1. Tb2MgGe2 (space group P4/mbm), (110) surface, a half layer of Mg termination above Tb: r2SCAN azimuthally averaged tensile surface stress 0.9 N/m
2. CoSnTeO6 (space group P-31c), (2-1-14) surface, a half layer of O termination above a half layer of O and O, from the bulk band edges: r²SCAN+U ionization potential 7.9 eV
3. CaZr0.875V0.125O3 (space group Pnma), substitutionally disordered alloy: r²SCAN+U V/N 13 A^3/atom
4. AgReO2F4 (space group P-42_1m): r²SCAN+rVV10 calculated monolayer bandgap Eg 2.02 eV, calculated monolayer direct band gap 2.14 eV, calculated monolayer bandgap with SOC 1.85 eV
5. zircon-type ZrSiO4, F-vacancy pair (F_O–V_Si): PBE0 (remark: F_O–v_Si can rearrange into a lower defect; v_Si can rearrange into a lower defect) E_bind for F_O^+ + V_Si^4- ⇌ (F_O–V_Si)^3- (energy cost of separating the pair) 3.28 eV
6. C11H16Cu3N6OS3 (space group P-1): r²SCAN+rVV10 single-layer thickness (outermost atoms, center to center) 10.80 Å, centre-to-centre layer separation in the crystal 8.88 Å, minimum interlayer atom–atom distance 2.34 Å
7. β-Ga2O3 (space group C2/m), Si on Ga's site next to a vacancy of O: r2SCAN metastable (2+/+) thermodynamic transition level above the valence band edge 1.19 eV
8. delafossite CuGaO2 (space group R-3m), Cu migration by the vacancy mechanism, charge: 1, path: the easiest: HSE06 on a learned potential's paths migration barrier 0.90 eV
9. HZO (space group Pc), La-Ta pair (La_Zr–Ta_Hf), an ordered alloy: HSE06 (remark: some electrons of La_Zr–Ta_Hf(-4) may be the host's own; some electrons of Ta_Hf(-3) may be the host's own) E_bind for La_Zr^- + Ta_Hf^3- ⇌ (La_Zr–Ta_Hf)^4- (energy cost of separating the pair) 0.11 eV
10. Ca4Nb2O9 (space group P21/c), interstitial Ca: r²SCAN with HSE06 band edges (remark: further charges may be stable) free-to-bound emission linewidth at 300 K (hole capture in charge state +1) 0.66 eV
11. alpha-alumina (space group R-3c), C-F pair (C_Al–F_O): HSE06 (remark: C_Al–F_O(-4) can rearrange into a lower defect; C_Al–F_O(-4) has rearranged away from the named sites; C_Al–F_O(-4) may not be converged; C_Al–F_O can rearrange into a lower defect) total magnetic moment in charge state -4 0 μB
12. CaY2O4 (space group Pnma), (100) surface, ending in half a plane of Ca over O, O, Y, YO, O, O, YO, Y, O, O, 2 Ca and O, from the bulk band edges: r2SCAN ionization potential 4.6 eV